DFT results

1. rhombohedral ZrTeS (#160): r2SCAN+rVV10 imaginary dielectric function ε_2 (interband only) at 3 eV 5.2, imaginary dielectric function ε_2 (interband only) at 5 eV 8.3
2. tetragonal Mn2NiSi (#119): r2SCAN imaginary dielectric function ε_2 (interband only) at 3 eV 18, imaginary dielectric function ε_2 (interband only) at 5 eV 9.5
3. Ta5Ru6In (P2/m): r2SCAN imaginary dielectric function ε_2 (interband only) at 3 eV 28, imaginary dielectric function ε_2 (interband only) at 5 eV 15
4. tetragonal Ba2ScPd3Sb4 (#115): r2SCAN+rVV10 imaginary dielectric function ε_2 (interband only) at 0.5 eV 51, imaginary dielectric function ε_2 (interband only) at 0.75 eV 18, imaginary dielectric function ε_2 (interband only) at 1 eV 12, imaginary dielectric function ε_2 (interband only) at 1.25 eV 10, imaginary dielectric function ε_2 (interband only) at 1.5 eV 9.5, imaginary dielectric function ε_2 (interband only) at 2 eV 10
5. Y3MgIr2 (P4/mmm): r2SCAN imaginary dielectric function ε_2 (interband only) at 0.5 eV 91, imaginary dielectric function ε_2 (interband only) at 0.75 eV 39, imaginary dielectric function ε_2 (interband only) at 1 eV 30, imaginary dielectric function ε_2 (interband only) at 1.25 eV 21, imaginary dielectric function ε_2 (interband only) at 1.5 eV 14, imaginary dielectric function ε_2 (interband only) at 2 eV 9.6
6. monoclinic Sr2Mg3Ga2 (#12): r2SCAN imaginary dielectric function ε_2 (interband only) at 0.5 eV 62, imaginary dielectric function ε_2 (interband only) at 0.75 eV 38, imaginary dielectric function ε_2 (interband only) at 1 eV 35, imaginary dielectric function ε_2 (interband only) at 1.25 eV 29, imaginary dielectric function ε_2 (interband only) at 1.5 eV 22, imaginary dielectric function ε_2 (interband only) at 2 eV 12
7. tetragonal LaZrTi (#129): r2SCAN imaginary dielectric function ε_2 (interband only) at 0.5 eV 124, imaginary dielectric function ε_2 (interband only) at 0.75 eV 84, imaginary dielectric function ε_2 (interband only) at 1 eV 64, imaginary dielectric function ε_2 (interband only) at 1.25 eV 45, imaginary dielectric function ε_2 (interband only) at 1.5 eV 35, imaginary dielectric function ε_2 (interband only) at 2 eV 25
8. monoclinic PdAu6Zn2 (#12): r2SCAN imaginary dielectric function ε_2 (interband only) at 3 eV 7.8, imaginary dielectric function ε_2 (interband only) at 5 eV 5.1
9. tetragonal Zr2AgZn (#99): r2SCAN imaginary dielectric function ε_2 (interband only) at 0.5 eV 66, imaginary dielectric function ε_2 (interband only) at 0.75 eV 45, imaginary dielectric function ε_2 (interband only) at 1 eV 41, imaginary dielectric function ε_2 (interband only) at 1.25 eV 29, imaginary dielectric function ε_2 (interband only) at 1.5 eV 25, imaginary dielectric function ε_2 (interband only) at 2 eV 27
10. RbOs2O6 (Fd-3m): r2SCAN imaginary dielectric function ε_2 (interband only) at 3 eV 5.0, imaginary dielectric function ε_2 (interband only) at 5 eV 2.4
11. orthorhombic YScPdCu (#38): r2SCAN imaginary dielectric function ε_2 (interband only) at 3 eV 8.2, imaginary dielectric function ε_2 (interband only) at 5 eV 6.9
12. tetragonal Rh5Zn4Sn (#123): r2SCAN imaginary dielectric function ε_2 (interband only) at 3 eV 11, imaginary dielectric function ε_2 (interband only) at 5 eV 5.3
13. tetragonal TiCuP2 (#129): r2SCAN imaginary dielectric function ε_2 (interband only) at 0.5 eV 21, imaginary dielectric function ε_2 (interband only) at 0.75 eV 20, imaginary dielectric function ε_2 (interband only) at 1 eV 27, imaginary dielectric function ε_2 (interband only) at 1.25 eV 28, imaginary dielectric function ε_2 (interband only) at 1.5 eV 27, imaginary dielectric function ε_2 (interband only) at 2 eV 27
14. hexagonal La3RhSn5 (#189): r2SCAN imaginary dielectric function ε_2 (interband only) at 3 eV 16, imaginary dielectric function ε_2 (interband only) at 5 eV 7.2
15. monoclinic Zr4GeTe5 (#12): r2SCAN+rVV10 imaginary dielectric function ε_2 (interband only) at 0.5 eV 15, imaginary dielectric function ε_2 (interband only) at 0.75 eV 12, imaginary dielectric function ε_2 (interband only) at 1 eV 11, imaginary dielectric function ε_2 (interband only) at 1.25 eV 17, imaginary dielectric function ε_2 (interband only) at 1.5 eV 19, imaginary dielectric function ε_2 (interband only) at 2 eV 11
16. tetragonal RhCu (#129): r2SCAN imaginary dielectric function ε_2 (interband only) at 0.5 eV 89, imaginary dielectric function ε_2 (interband only) at 0.75 eV 109, imaginary dielectric function ε_2 (interband only) at 1 eV 89, imaginary dielectric function ε_2 (interband only) at 1.25 eV 53, imaginary dielectric function ε_2 (interband only) at 1.5 eV 43, imaginary dielectric function ε_2 (interband only) at 2 eV 29
17. hexagonal HfNi3Ga2 (#194): r2SCAN imaginary dielectric function ε_2 (interband only) at 0.5 eV 83, imaginary dielectric function ε_2 (interband only) at 0.75 eV 37, imaginary dielectric function ε_2 (interband only) at 1 eV 26, imaginary dielectric function ε_2 (interband only) at 1.25 eV 17, imaginary dielectric function ε_2 (interband only) at 1.5 eV 13, imaginary dielectric function ε_2 (interband only) at 2 eV 18
18. hexagonal LaNiP (#194): r2SCAN imaginary dielectric function ε_2 (interband only) at 0.5 eV 13, imaginary dielectric function ε_2 (interband only) at 0.75 eV 14, imaginary dielectric function ε_2 (interband only) at 1 eV 21, imaginary dielectric function ε_2 (interband only) at 1.25 eV 23, imaginary dielectric function ε_2 (interband only) at 1.5 eV 17, imaginary dielectric function ε_2 (interband only) at 2 eV 14
19. orthorhombic Ca2Cu2As3 (#63): r2SCAN imaginary dielectric function ε_2 (interband only) at 3 eV 12, imaginary dielectric function ε_2 (interband only) at 5 eV 8.5
20. monoclinic TaVP4 (#8): r2SCAN imaginary dielectric function ε_2 (interband only) at 0.5 eV 18, imaginary dielectric function ε_2 (interband only) at 0.75 eV 20, imaginary dielectric function ε_2 (interband only) at 1 eV 17, imaginary dielectric function ε_2 (interband only) at 1.25 eV 14, imaginary dielectric function ε_2 (interband only) at 1.5 eV 14, imaginary dielectric function ε_2 (interband only) at 2 eV 18
21. tetragonal Sr5ZnIn4 (#123): r2SCAN imaginary dielectric function ε_2 (interband only) at 0.5 eV 46, imaginary dielectric function ε_2 (interband only) at 0.75 eV 19, imaginary dielectric function ε_2 (interband only) at 1 eV 15, imaginary dielectric function ε_2 (interband only) at 1.25 eV 16, imaginary dielectric function ε_2 (interband only) at 1.5 eV 15, imaginary dielectric function ε_2 (interband only) at 2 eV 11
22. orthorhombic PtRuO4 (#65): r2SCAN imaginary dielectric function ε_2 (interband only) at 3 eV 8.5, imaginary dielectric function ε_2 (interband only) at 5 eV 5.5
23. hexagonal ErCo3B2 (#191): r2SCAN imaginary dielectric function ε_2 (interband only) at 0.5 eV 42, imaginary dielectric function ε_2 (interband only) at 0.75 eV 40, imaginary dielectric function ε_2 (interband only) at 1 eV 35, imaginary dielectric function ε_2 (interband only) at 1.25 eV 28, imaginary dielectric function ε_2 (interband only) at 1.5 eV 26, imaginary dielectric function ε_2 (interband only) at 2 eV 19
24. Y5BiP4 (R-3m): r2SCAN imaginary dielectric function ε_2 (interband only) at 0.5 eV 15, imaginary dielectric function ε_2 (interband only) at 0.75 eV 21, imaginary dielectric function ε_2 (interband only) at 1 eV 6.5, imaginary dielectric function ε_2 (interband only) at 1.25 eV 4.7, imaginary dielectric function ε_2 (interband only) at 1.5 eV 8.0, imaginary dielectric function ε_2 (interband only) at 2 eV 9.5
25. AuNb2Te4 (P3m1): r2SCAN+rVV10 imaginary dielectric function ε_2 (interband only) at 0.5 eV 2.2, imaginary dielectric function ε_2 (interband only) at 0.75 eV 1.3, imaginary dielectric function ε_2 (interband only) at 1 eV 0.62, imaginary dielectric function ε_2 (interband only) at 1.25 eV 7.3, imaginary dielectric function ε_2 (interband only) at 1.5 eV 9.1, imaginary dielectric function ε_2 (interband only) at 2 eV 14
26. hexagonal Ca3CuGa3Ge2 (#189): r2SCAN imaginary dielectric function ε_2 (interband only) at 0.5 eV 7.1, imaginary dielectric function ε_2 (interband only) at 0.75 eV 12, imaginary dielectric function ε_2 (interband only) at 1 eV 32, imaginary dielectric function ε_2 (interband only) at 1.25 eV 45, imaginary dielectric function ε_2 (interband only) at 1.5 eV 33, imaginary dielectric function ε_2 (interband only) at 2 eV 40
27. monoclinic La4RuSeS2 (#10): r2SCAN+rVV10 imaginary dielectric function ε_2 (interband only) at 3 eV 9.4, imaginary dielectric function ε_2 (interband only) at 5 eV 8.4
28. cubic La3FeSb (#221): r2SCAN+rVV10 imaginary dielectric function ε_2 (interband only) at 3 eV 20, imaginary dielectric function ε_2 (interband only) at 5 eV 9.0
29. tetragonal Ca2Ir3PtSn4 (#115): r2SCAN imaginary dielectric function ε_2 (interband only) at 0.5 eV 81, imaginary dielectric function ε_2 (interband only) at 0.75 eV 54, imaginary dielectric function ε_2 (interband only) at 1 eV 44, imaginary dielectric function ε_2 (interband only) at 1.25 eV 34, imaginary dielectric function ε_2 (interband only) at 1.5 eV 26, imaginary dielectric function ε_2 (interband only) at 2 eV 12
30. tetragonal Sr5Ag4Zn (#123): r2SCAN imaginary dielectric function ε_2 (interband only) at 3 eV 6.1, imaginary dielectric function ε_2 (interband only) at 5 eV 3.6
31. hexagonal Y2Ni7Al12 (#174): r2SCAN imaginary dielectric function ε_2 (interband only) at 0.5 eV 71, imaginary dielectric function ε_2 (interband only) at 0.75 eV 52, imaginary dielectric function ε_2 (interband only) at 1 eV 38, imaginary dielectric function ε_2 (interband only) at 1.25 eV 24, imaginary dielectric function ε_2 (interband only) at 1.5 eV 24, imaginary dielectric function ε_2 (interband only) at 2 eV 19
32. hexagonal Dy6FeSb2 (#189): r2SCAN+rVV10 imaginary dielectric function ε_2 (interband only) at 3 eV 12, imaginary dielectric function ε_2 (interband only) at 5 eV 8.5